Computed values

ScPS4, Pb_Sc in a sheet, 1/6 substitution
functional: r2SCAN+rVV10
total spin moment per cell: 1 Bohr magnetons
max. atomic spin moment m_s: 0.133 Bohr magnetons